Compound, System, Functional, Remark, Highest thermodynamically stable charge state [e], Most negative stable charge state [e]
wurtzite GaN, pair made of Ga-site Cd and Ga-site Fe, HSE06 hybrid DFT, shallow levels aren't counted, 1, -1